Calculated properties

AgZnGaTe3 (space group Cm), (010) surface, 4.3 Å film; DFT (PBEsol); ionization energy 5.13 eV
SrHgPb (space group P6$_3$mc), (11$\bar{2}$0) facet, film 5.0 angstroms in thickness; r2SCAN meta-GGA; ionization energy 3.40 eV
In$_4$GaAlAs$_6$ (space group C222), Sn at the In position (Sn$_{\mathrm{In}}$) (site 1 of 2), 1 out of 8; DFT (PBEsol) (remark: doubtful: it relaxed to a cell whose proportions differ from the given one's by over 8%); computed gap between filled and empty levels 0.000 eV
Na$_2$TaBiO$_6$ (space group R3), Ge at the Bi position (Ge$_{\mathrm{Bi}}$), 1 out of 4; r2SCAN meta-GGA; lattice constant a 5.511 Å; lattice constant c 13.64 Å; mean distance from the doped site to its 6 nearest neighbours 1.910 Å; change in volume per atom -3.431 %
Y3PdZn3Si2 (space group P-62m); PET-OMat-S (machine-learned potential); shear modulus (Hill average) 49.07 GPa; Young's modulus (Hill average) 123.2 GPa; elastic constant C11 133.1 GPa; elastic constant C12 36.25 GPa; elastic constant C13 71.51 GPa; elastic constant C33 140.9 GPa
AgHg$_3$BiO$_6$ (space group R$\bar{3}$c); r2SCAN meta-GGA; hole mass (harmonic mean over directions) 1.555 m_e
ordered Nb$_2$WSi$_{0.5}$Ge$_{1.5}$ (space group Amm2); MACE-MPA-0 (machine-learned potential); transverse speed of sound in a polycrystal 3.019 km/s; elastic Debye temperature 400.3 K
Sc$_2$CF$_2$ (space group P$\bar{3}$m1); r²SCAN+D3(BJ) (remark: doubtful); hole mass (harmonic mean over directions) 1.083 m_e
ordered Pb$_2$CdSe$_{2.5}$Te$_{0.5}$ (space group P$\bar{3}$m1), (10$\bar{1}$0) facet, film 7.4 angstroms in thickness; r2SCAN meta-GGA; electron affinity 3.90 eV
Nb$_4$N$_5$ (space group I4/m), P at the N position (P$_{\mathrm{N}}$) (5-fold site), 1 out of 20; WC; density of states within about 0.4 eV of the Fermi level 0.265 states/eV per atom
Ga$_3$NAsSb (space group Imm2), (100) facet, film 5.6 angstroms in thickness; r2SCAN meta-GGA; mean distance to the nearest neighbour 2.245 Å; distance between the film's outermost nuclei 4.866 Å; shortest distance between two atoms 1.930 Å
ordered BiI$_{2.5}$Br$_{0.5}$ (space group P1); SCAN+rVV10; energy of mixing from BiBr3 and BiI3 in the R-3 structure 3.393 meV/atom
silver gallium telluride (space group P2$_1$/c), (010) facet, film 8.2 angstroms in thickness; HSE06 hybrid DFT; ionization energy 5.67 eV
V2MoWPd8 (space group I4/mmm); SevenNet-l3i5 (machine-learned potential); shear modulus (Hill average) 56.67 GPa; Young's modulus (Hill average) 156.2 GPa; highest zone-centre vibration of the computed cell 254.4 cm⁻¹; energy of mixing from VWPd4 and VMoPd4 in the P4/mmm structure -4.354 meV/atom; Poisson's ratio (Hill average) 0.378
ordered Sn$_{0.5}$Si$_3$Ge$_{2.5}$C (space group P1); HISS; density of states within about 0.4 eV of the Fermi level 0.059 states/eV per atom
Tl$_2$Hg$_3$Se$_4$ (space group C2/c), S at the Se position (S$_{\mathrm{Se}}$) (site 1 of 2), 1 out of 16; DFT (PBEsol); substitution energy 0.04 eV